Computed values

Crystal & Case & Method & Remark & Result \\
\hline
amorphous multicomponent oxide with In, Ga and Zn cations in a mole ratio of 2:3:1 & O atom (bonded to 3 In; 3.29 Å from the defect) at an O vacancy holding two H (charge 0; as two H on metals; the missing O was bonded to 2 In and 1 Ga; nearest metals Ga at 1.8 Å, In at 2.1 Å, In at 2.5 Å, Ga at 3.0 Å and Zn at 3.0 Å) & r2SCAN & such values missed their lab check; a learned potential made the glass & ¹⁷O quadrupole coupling constant (C_Q) 5.89 MHz; quadrupole asymmetry parameter η 0.16 \\
amorphous In-Zn-O with In:Zn = 1:2 & O atom (bonded to 2 In and 2 Zn; 2.89 Å from the defect) at an O vacancy holding one H (charge -1; as H on metal; the missing O was bonded to 2 In and 2 Zn; nearest metals Zn at 1.9 Å, In at 2.1 Å, In at 2.3 Å, Zn at 2.7 Å and Zn at 3.2 Å) & HSE06 on r2SCAN geometries & such values missed their lab check; a learned potential made the glass; it may ionize in a larger cell; metals trap two of the electrons, and in HSE06 such forms are almost never as stable as charge +1 & ¹⁷O quadrupole coupling constant (C_Q) -1.22 MHz \\
amorphous multicomponent oxide with In, Ga and Zn cations in a mole ratio of 1:1:2 & O atom (bonded to 1 Ga and 3 Zn; 3.66 Å from the defect) at interstitial H (charge +1; as a hydroxyl; nearest metals Ga at 2.5 Å, In at 2.6 Å, In at 2.7 Å, Ga at 2.9 Å and Zn at 3.0 Å) & r2SCAN & such values missed their lab check; a learned potential made the glass & ¹⁷O quadrupole coupling constant (C_Q) -2.75 MHz; quadrupole asymmetry parameter η 0.45 \\
amorphous Ga-Zn-O with Ga:Zn = 5:1 & O atom (bonded to 3 Ga and 1 Zn at 1.86 to 2.10 Å), quenched, defect-free, sample ID 8 & LAK on r2SCAN geometries & such values missed their lab check; a learned potential made the glass & ¹⁷O quadrupole coupling constant (C_Q) -3.32 MHz \\
amorphous Ga-Zn-O with Ga:Zn = 1:5 & O atom (bonded to 4 Zn; 2.74 Å from the defect) at an O vacancy holding one H (charge -1; as H on metal; the missing O was bonded to 4 Zn; nearest metals Zn at 1.6 Å, Zn at 1.8 Å, Zn at 1.8 Å, Zn at 2.5 Å and Zn at 3.4 Å) & LAK on r2SCAN geometries & such values missed their lab check; a learned potential made the glass; metals trap two of the electrons, and in HSE06 such forms are almost never as stable as charge +1 & ¹⁷O quadrupole coupling constant (C_Q) -2.82 MHz \\
amorphous In-Zn-O with In:Zn = 2:1 & O atom (bonded to 3 In and 1 Zn; 3.75 Å from the defect) at interstitial H (charge -1; as a hydroxyl; nearest metals Zn at 2.5 Å, In at 2.6 Å, In at 2.6 Å, Zn at 2.7 Å and In at 2.9 Å) & LAK on r2SCAN geometries & such values missed their lab check; a learned potential made the glass; it may ionize in a larger cell; metals trap two of the electrons, and in HSE06 such forms are almost never as stable as charge +1; includes a lasting rearrangement of the glass & ¹⁷O quadrupole coupling constant (C_Q) -1.77 MHz \\
In$_2$O$_3$ in the amorphous phase & O atom (bonded to 4 In at 2.06 to 2.33 Å), quenched, defect-free, sample ID 6 & r2SCAN with semicore states & such values missed their lab check; a learned potential made the glass & ¹⁷O quadrupole coupling constant (C_Q) -2.41 MHz \\
amorphous In-Ga oxide (In:Ga = 1:1) & O atom (bonded to 2 In and 1 Ga; to 3 Ga without the defect; 2.49 Å from the defect) at an O vacancy with one H 2.1 Å away (charge -1; as H on metal; the missing O was bonded to 3 Ga; the metals nearest to the vacant site are Ga at 1.7 Å, In at 1.7 Å, Ga at 2.7 Å, Ga at 3.3 Å and Ga at 3.4 Å) & HSE06 on r2SCAN geometries & such values missed their lab check; a learned potential made the glass; metals trap two of the electrons, and in HSE06 such forms are almost never as stable as charge +1; includes a lasting rearrangement of the glass & ¹⁷O quadrupole coupling constant (C_Q) -4.34 MHz \\
amorphous In-Ga-Zn oxide (In:Ga:Zn = 10:1:1) & O atom (bonded to 3 In and 1 Ga; to 4 In without the defect; 3.62 Å from the defect) at interstitial H (charge +1; as a hydroxyl; nearest metals In at 2.8 Å, Zn at 2.8 Å, In at 2.9 Å, Ga at 3.4 Å and In at 3.7 Å) & r2SCAN & such values missed their lab check; a learned potential made the glass; includes a lasting rearrangement of the glass & ¹⁷O quadrupole coupling constant (C_Q) -3.65 MHz; quadrupole asymmetry parameter η 0.79 \\
amorphous multicomponent oxide with In, Ga and Zn cations in a mole ratio of 1:2:1 & O atom (of a hydroxyl; neighbours In at 2.20 Å (which has 5 O), In at 2.20 Å (6 O), Ga at 2.29 Å (5 O); H at 0.994 Å; 0.99 Å from the defect) at interstitial H (charge -1; as a hydroxyl; nearest metals In at 2.6 Å, In at 2.6 Å, Ga at 2.7 Å, Ga at 2.8 Å and Ga at 3.0 Å) & r2SCAN & such values missed their lab check; a learned potential made the glass; metals trap two of the electrons, and in HSE06 such forms are almost never as stable as charge +1; includes a lasting rearrangement of the glass; the sign means little, as η is near 1 & ¹⁷O quadrupole coupling constant (C_Q) -4.34 MHz; quadrupole asymmetry parameter η 0.88 \\
amorphous Ga-Zn-O with Ga:Zn = 1:2 & O atom (neighbours Zn at 1.88 Å (which has 4 O), Zn at 1.98 Å (2 O), Zn at 2.01 Å (4 O), Zn at 2.12 Å (4 O); 3.12 Å from the defect) at an O vacancy with one H 2.6 Å away (charge -1; as H on metal; the missing O was bonded to 4 Zn; the metals nearest to the vacant site are Zn at 1.5 Å, Zn at 1.6 Å, Zn at 1.8 Å, Zn at 2.1 Å and Zn at 3.5 Å) & HSE06 on r2SCAN geometries & such values missed their lab check; a learned potential made the glass; metals trap two of the electrons, and in HSE06 such forms are almost never as stable as charge +1; the sign means little, as η is near 1 & ¹⁷O quadrupole coupling constant (C_Q) 1.30 MHz; quadrupole asymmetry parameter η 0.92 \\
underdense amorphous InGaZnO$_4$ of density 5.24 g/cm³ & O atom (bonded to 1 Ga and 2 Zn; 3.13 Å from the defect) at interstitial H (charge -1; as a hydroxyl; nearest metals Zn at 2.5 Å, Zn at 2.6 Å, In at 2.8 Å, Ga at 2.9 Å and Zn at 3.1 Å) & LAK on r2SCAN geometries & such values missed their lab check; a learned potential made the glass; the structure isn't a minimum in HSE06; metals trap two of the electrons, and in HSE06 such forms are almost never as stable as charge +1 & ¹⁷O quadrupole coupling constant (C_Q) 4.36 MHz \\
amorphous In-Ga-O with In:Ga = 2:1 & O atom (bonded to 1 In and 2 Ga at 1.98 to 2.05 Å), quenched, defect-free, sample ID 8 & r2SCAN with semicore states & such values missed their lab check; a learned potential made the glass & ¹⁷O quadrupole coupling constant (C_Q) 5.24 MHz \\
amorphous multicomponent oxide with In, Ga and Zn cations in a mole ratio of 3:1:1 & O atom (bonded to 3 In; to 4 In without the defect; 3.92 Å from the defect) at an O vacancy with one H 2.7 Å away (charge -1; as H on metal; the missing O was bonded to 2 In and 1 Ga; the metals nearest to the vacant site are In at 1.5 Å, Ga at 1.7 Å, In at 2.9 Å, Zn at 3.2 Å and In at 3.3 Å) & HSE06 on r2SCAN geometries & such values missed their lab check; a learned potential made the glass; metals trap two of the electrons, and in HSE06 such forms are almost never as stable as charge +1; includes a lasting rearrangement of the glass & ¹⁷O quadrupole coupling constant (C_Q) 3.77 MHz \\
amorphous In-Zn-O with In:Zn = 1:3 & O atom (bonded to 1 In and 3 Zn; 3.67 Å from the defect) at an O vacancy (charge +2; the missing O was bonded to 1 In and 3 Zn; nearest metals Zn at 2.3 Å, In at 2.3 Å, Zn at 2.6 Å, Zn at 2.7 Å and Zn at 2.7 Å) & HSE06 on r2SCAN geometries & such values missed their lab check; a learned potential made the glass & ¹⁷O quadrupole coupling constant (C_Q) 4.22 MHz \\
amorphous Ga-Zn oxide (Ga:Zn = 1:1) & O atom (bonded to 2 Ga and 1 Zn; 3.95 Å from the defect) at interstitial H (charge -1; as a hydroxyl; nearest metals Zn at 2.4 Å, Ga at 2.5 Å, Ga at 2.6 Å, Zn at 2.7 Å and Ga at 3.0 Å) & r2SCAN & such values missed their lab check; a learned potential made the glass; metals trap two of the electrons; includes a lasting rearrangement of the glass & ¹⁷O quadrupole coupling constant (C_Q) -5.59 MHz; quadrupole asymmetry parameter η 0.43 \\